Within r²SCAN, a (111)-oriented slab of Al3 Dy1 (about 7 Å thick, with Li for the outermost Dy) (remark: doubtful) is found to have a spin polarisation near the Fermi level of -58.01 %.
Co substituting for Pt in Hf1 Ni4 Pt1 (F-43m, No. 216) (1 in 4) was studied in r²SCAN, where its spin polarisation near the Fermi level equals -35.37 %, its net μ_spin per cell equals 6.431 μB and its highest spin moment of any atom equals 1.892 μB.
Within HSEsol, Cr substituting for Sn in a sheet of WSnS4 (1 in 6) is found to have a spin polarisation near the Fermi level of 16.24 %, a net μ_spin per cell of 0.477 μB and a highest spin moment of any atom of 2.630 μB.
A (100)-oriented surface of Ni1 O2 Rb3 (P4₂/mnm, No. 136) (9.3 Å film) was studied in r²SCAN (remark: doubtful), where its spin polarisation near the Fermi level equals -43.67 %.
A (010)-oriented surface of Co1 Cu7 (P2₁/m, No. 11) (5.0 Å film) was studied in HSE (remark: doubtful), where its spin polarisation near the Fermi level equals 5.32 %.
Within DFT-LDA, Li substituting for Au (next to 2 Au and 10 Ni) in Au3 Ni13 (Amm2, No. 38) (1 in 6) (remark: doubtful: the average over energy may be far from the value at the Fermi level itself, and can even change the other way) is found to have a spin polarisation near the Fermi level of -58.00 %.
Within r2SCAN+rVV10, Mn substituting for Ti in Au1 Ti2 V1 (P4₂/mmc, No. 131) (1 in 16) is found to have a spin polarisation near the Fermi level of 10.51 % and a highest spin moment of any atom of 3.244 μB.
Within GGA-PBEsol, Hf1 Ir2 Mn1 (Fm-3m, No. 225) is found to have a spin polarisation near the Fermi level of -15.29 % and a highest spin moment of any atom of 3.872 μB.
Within r²SCAN, a (0001)-oriented slab of Ba (about 14 Å thick, with Eu for the outermost Ba) is found to have a spin polarisation near the Fermi level of 36.41 % and a highest spin moment of any atom of 6.754 μB.
Within HSE, Ba substituting for Sr in O6 Ru1 Sr2 Ti1 (Fm-3m, No. 225) (1 in 8) is found to have a spin polarisation near the Fermi level of -97.11 %, a net μ_spin per cell of 8 μB and a highest spin moment of any atom of 1.296 μB.
Within r²SCAN, Fe1 N3 Pt3 Ti6 V2 (C2/m, No. 12) is found to have a spin polarisation near the Fermi level of 17.75 %, a highest spin moment of any atom of 2.270 μB and a ΔE_mix vs. P4/mmm Ti₂VPtN and P4/mmm Ti₂FePtN of -15.96 meV per atom.
Au9 Mg2 Mn1 (P4/mmm, No. 123) was studied in rMS-RPBEl, where its spin polarisation near the Fermi level equals -12.62 % and its highest spin moment of any atom equals 4.283 μB.
Within rMS-RPBEl, a (001)-oriented slab of Al12 Cr1 (about 8 Å thick) is found to have a spin polarisation near the Fermi level of -0.35 % and a highest spin moment of any atom of 1.843 μB.
Within GGA-PBEsol, a (001)-oriented surface of Au8 V1 (I4/mmm, No. 139) (4.0 Å film) (remark: not the ground state; doubtful) is found to have a spin polarisation near the Fermi level of 42.86 %.
Mn3Cr3Fe5Si5 (R3m) was studied in GGA-PBEsol (remark: doubtful), where its spin polarisation near the Fermi level equals 51.04 %, its VRH shear modulus G equals 101.3 GPa, its Young's modulus (Voigt–Reuss–Hill average) equals 264.6 GPa, its highest zone-center phonon frequency of the computed cell equals 414.1 cm-1, its highest spin moment of any atom equals 2.284 μB and its ΔE_mix vs. Pm-3m Mn₃Fe₈Si₅ and Pm-3m Mn₃Cr₈Si₅ equals -22.81 meV per atom.
Within GGA-PBEsol, a (10-10)-oriented surface of Al5 V1 (P6₃22, No. 182) (4.2 Å film) (remark: doubtful) is found to have a spin polarisation near the Fermi level of 6.28 %.